Simulation summary

ωB97X-D3(BJ) gives gaseous ZrCl3(NHtBu)⁻ (doublet, anion of: (tert-butylamido)trichlorozirconium) a length of the shortest bond between central Zr and ligand Cl of 2.445 Å, a maximum centre-to-ligand Zr–Cl distance of 2.467 Å, a Zr–N distance of 2.060 Å, a θ_min(Cl–Zr–Cl) of 102 °, a maximum bond angle θ(Cl-Zr-Cl) of 130 ° and a Cl-Zr-N bond angle (min.) of 103 °.

r²SCAN+rVV10 gives trimethoxy(propyl)silane adsorbed on bare copper(111) (1.48 nm² surface unit cell) an adsorption-induced dipole moment per cell, positive if its positive end points away from the surface of 0.82 e Å, a Δφ on adsorption of -1.00 eV, a zero-point correction to the adsorption energy, ΔE_ZPE of 0.00 eV and a ΔS_ads^harm at 250 °C, 1 bar of -204 J/(mol K).

ωB97M-V//ωB97X-D3(BJ) predicts that the gas-phase dissociative ionization e⁻ + Si(NH2)(OMe) → Si(OMe) + NH2⁺ + 2 e⁻ (remark: not checked against measurements) has a thermodynamic threshold energy at 0 K of 15.63 eV.

CCSD(T)//ωB97X-D3(BJ) gives the gas-phase dissociative electron attachment e⁻ + SiS → Si⁻ + S (remark: not checked against measurements) a thermodynamic threshold energy at 0 K of 4.80 eV.

DFT-PBEsol gives the step along [011] on the (100) surface of TiN [Fm-3m] (unreconstructed, one layer high, from the vicinal (9 -1 1) surface with terraces 13.4 Å wide, second lowest-energy edge termination in PBEsol at midway chemical potentials, whose least coordinated atom is Ti with 3 neighbours, with 0.5 fewer N atoms per period than the crystal and its terraces would have, mean over the N atoms with 5 neighbours within 2.53 Å) an outward displacement from the bulk position normal to the vicinal surface of 0.05 Å and a mean bond-length relaxation (d − d_bulk)/d_bulk of -0.1 %.

harmonic transition-state theory on r²SCAN+rVV10//rev-vdW-DF2 gives the reaction acac* + NH3* → Hacac* + NH2* on Rh(211) (Hacac: acetylacetone (enol), acac: acetylacetonate) (remark: the same calculation in rev-vdW-DF2 missed its lab check on barriers; a lower minimum lies just before the saddle; the slab's lower magnetic state isn't used) a log10 of the forward rate constant in s⁻¹ at 200 °C, per site at unit coverages of 2.3, a log10 of the forward rate constant in s⁻¹ at 300 °C, per site at unit coverages of 3.8 and a log10 of the forward rate constant in s⁻¹ at 400 °C, per site at unit coverages of 4.9.

transition-state theory on optB88-vdW//r²SCAN+rVV10 predicts that the reaction Hf(OtBu)4 → C16H35HfO4* + H* (by C-H scission; Hf(OtBu)4 = tetrakis(tert-butoxo)hafnium) at a full inhibitor layer of butylphosphonic acid (bound by BuPO3H2 → PC4H10O3* + ½ H2; 5.7 per nm²) on bare ruthenium(0001) (lateral cell area 1.57 nm², under 10 Pa of gas) (remark: not checked against measurements; a surface atom is drawn up, over an unknown barrier; from a constrained structure, not a true saddle; its electronic state is in doubt; the final products' energy is unknown; the reference layer relaxed to a lower form; with estimated vibrations) has a log10(r_net / s⁻¹) per site at 150 °C, competing reactions neglected of -96.0, a log10(r_net / s⁻¹) per site at 250 °C, competing reactions neglected of -78.7 and a log10(r_net / s⁻¹) per site at 350 °C, competing reactions neglected of -67.0.

rev-vdW-DF2 predicts that Hf in place of one Si atom in the top plane of the Co/Si-terminated CoSi(100) surface (remark: this method missed its lab check on pure metals) has a segregation energy relative to the equivalent site 4.4 Å below the surface (negative if this site is favored) of -0.85 eV.

PBEsol + Boltzmann transport with a constant mean free path gives Nb2Se [No. 12] (r2SCAN-optimized geometry with lattice parameters b < c < a) (remark: not checked against measurements) an orbital contribution to the transverse MR ratio (3-axis avg., B·λ = 100 T·nm) of 3.9 %, an orbital contribution to the transverse MR ratio (3-axis avg., B·λ = 1000 T·nm) of 94 %, an orbital magnetoresistance with field parallel to current (average of three axes, B times mean free path = 100 T nm) of 1.8 % and an orbital magnetoresistance with field parallel to current (average of three axes, B times mean free path = 1000 T nm) of 39 %.

DFT-PBEsol predicts that the band of the Si-Br stretch of Br bonded to Si (mixed with the motion of the slab's own bonds; 8 modes per cell) on Br-saturated Si(100)-2×1 (two Br per dimer, one on each Si) (1.2 nm² supercell) (remark: less sure, as it couples to atoms that were held) has an intensity-weighted harmonic frequency ΣI_iω_i/ΣI_i of 464 cm-1.

DFT (r2SCAN) predicts that the (110) facet of niobium trialuminide [No. 139] (D022 structure, 16.3 Å slab, relaxed in the 1×1 cell, cut between atomic planes 1.35 Å apart, with Al outermost on one side and Nb and Al on the other, on the side cut with Al outermost, for the Nb atom 1.22 Å below the outermost atom) (remark: r2SCAN probably overstates the clean faces' magnetism) has a vertical shift from the bulk lattice site (positive towards the vacuum) of 0.02 Å, a magnitude of the lateral shift from the unrelaxed bulk position of 0.01 Å, a Bader charge of -0.18 e and a shortest Nb-Al interatomic distance of 2.717 Å.

r²SCAN + spin-orbit coupling gives Zn17La2 [No. 166] (DFT-r2SCAN optimised crystal structure) a ⟨v_F⟩ of 7.28 ×10⁵ m/s.

r²SCAN+rVV10//rev-vdW-DF2 gives the reaction Al(CH3)(Cp)* → Al(CH3)* + (Cp)* on Al/Ir-terminated IrAl(110) (remark: the same calculation in rev-vdW-DF2 missed its lab check) a barrier height from the adsorbed reactant to the transition state of 0.53 eV.

ωB97M(2)//PBE0-D3(BJ) gives the gas-phase reaction Al(iPr)3 + H2O → Al(iPr)2(OH) + C3H8 (remark: not checked against measurements; the reactants first form a complex; the barrier from the reactants' complex may be much higher) a H_TS − ΣH(separated reactants) at 298 K, one step of -17.5 kJ/mol.

hybrid DFT (HSE06) gives a substitutional platinum impurity at the gallium site (Pt_Ga) in indium gallium zinc oxide [No. 10] (ordered-cation model, N↑ − N↓ equivalent to 1 μB at q = 0 and 0 μB at q = -1) (remark: such values missed their lab check) a Franck–Condon energy E_FC in final charge state 0, from the ground-state geometry of initial charge state -1 of 1.23 eV, a S_HR in charge state 0, from the geometry of charge state -1 of 34, an energy of the effective phonon mode at charge 0, 1D configuration coordinate for the 0/-1 transition of 32 meV, a Franck–Condon energy E_FC in final charge state -1, from the ground-state geometry of initial charge state 0 of 1.17 eV, a S_HR in charge state -1, from the geometry of charge state 0 of 44 and an energy of the effective phonon mode at charge -1, 1D configuration coordinate for the 0/-1 transition of 23 meV.

LAK on r²SCAN geometries predicts that a Zn atom (neighbours O at 1.95, 2.00, 2.02 and 2.10 Å; nearest metal Ga at 2.61 Å; 1.98 Å from the defect) at an O vacancy (charge +1; the missing O was bonded to 1 Ga and 3 Zn; nearest metals Ga at 1.6 Å, Zn at 2.0 Å, Zn at 2.0 Å, Zn at 2.6 Å and Zn at 3.5 Å) in amorphous indium gallium zinc oxide with an atomic ratio of In:Ga:Zn = 1:3:6 (remark: not checked against measurements; a learned potential made the glass; the isotropic part lacks core polarization; this form is never the stable one in HSE06) has an isotropic part of the ⁶⁷Zn hyperfine interaction of -10.2 MHz, a smallest-magnitude principal component of the zinc-67 hyperfine interaction of -8.7 MHz, a ⁶⁷Zn hyperfine coupling A_yy (intermediate-magnitude principal value) of -10.5 MHz and a principal ⁶⁷Zn hyperfine coupling constant of largest magnitude of -11.3 MHz.

DFT (r2SCAN) predicts that a regular Si-O bond near the interface of orthorhombic Hf0.5Zr0.5O2(100) on amorphous SiO2 (0.6 Å into the amorphous SiO2 from interface 1, total charge 0, reaction: Si-O + H2 → Si-H + H-O) (remark: one path at one site in one model; may include a change elsewhere in the stack; only H's modes are counted; not checked against measurements) has a vibrational zero-point term in the forward activation barrier for ¹H of 0.133 eV, a zero-point vibrational energy (ZPVE) correction to the forward barrier height, deuterium case of 0.094 eV, a ZPVE correction to the reverse reaction barrier with H of -0.086 eV, a ΔZPE‡_rev (D) of -0.060 eV, a change in reaction energy due to zero-point energy, for hydrogen of 0.219 eV and a zero-point energy correction to the reaction energy, with deuterium of 0.155 eV.

rev-vdW-DF2 predicts that subsurface interstitial O under the Ru/Si-terminated CsCl-type RuSi(110) surface (O: 1.4 at./nm², strongest-binding site 2.15–4.3 Å deep) has a largest host-lattice atomic displacement u_max of 0.62 Å and an E_strain(host) of 2.19 eV.

ωB97M-V//ωB97X-D3(BJ) predicts that gaseous TaHF2 (name: difluorohydridotantalum) (remark: a ground state's spin is unsure) has a Ta 5d character of the vertically ionized orbital of 94 % and a r.m.s. radius of the orbital that loses an electron on vertical ionisation of 1.3 Å.

ωB97M-V//ωB97X-D3(BJ) gives vapor-phase C3F8 splitting into neutral C2F5 and CF3 fragments (parent molecule: octafluoropropane) (remark: not checked against measurements) a BDE at 0 K of 4.01 eV.

DFT (r2SCAN) predicts that an In atom (bonded to 6 O; 3.98 Å from the defect) at interstitial H (charge +1; as a hydroxyl; nearest metals Ga at 2.3 Å, In at 2.5 Å, Ga at 2.7 Å, Ga at 2.8 Å and In at 3.1 Å) in indium gallium oxide (amorphous, 1 In per 2 Ga) (remark: not checked against measurements; a learned potential made the glass; without the cell's charged background, about 0.2 eV higher per unit of positive charge; with the core hole its sign may differ) has an In 1s binding energy shift without final-state effects, relative to the In average in the defect-free film of 0.10 eV and an initial-state In 1s core-level binding energy shift relative to the same atom in the defect-free structure of 0.10 eV.

DFT (r2SCAN) predicts that aluminum and tantalum co-doped tetragonal-phase Hf0.5Zr0.5O2 (P42/nmc), at 6.25% and 6.25% of cation sites, respectively (lattice-matched to the polar phase's (001) plane under +2% biaxial strain, own minimum-energy orientation, cation disorder from a single Hf14Zr14Al2Ta2O64 SQS) (remark: not checked against measurements; the tetragonal cell is distorted, and is tetragonal only on average) has a shortest edge length of the pseudo-cubic unit cell of 5.035 Å, a second-longest pseudocubic lattice parameter of 5.110 Å and a pseudocubic long-axis length of 5.379 Å.

DFT (r2SCAN) gives a Ga atom (bonded to 5 O; 3.34 Å from the defect) at interstitial H (charge -1; as a hydroxyl; nearest metals Ga at 2.4 Å, Ga at 2.4 Å, Ga at 2.8 Å, Ga at 3.0 Å and Ga at 3.3 Å) in Ga2O3 in the amorphous phase (remark: such values missed their lab check; a learned potential made the glass; metals trap two of the electrons, and in HSE06 such forms are almost never as stable as charge +1; includes a lasting rearrangement of the glass) a ⁷¹Ga quadrupole coupling constant (C_Q) of -24.3 MHz and a quadrupolar asymmetry of 0.74.

B2GP-PLYP-D3(BJ)//ωB97X-D3(BJ) predicts that dissociative electron capture by GaCl(OH) in the gas phase giving GaCl + OH⁻ (remark: not checked against measurements) has a thermodynamic threshold energy at 0 K of 0.34 eV.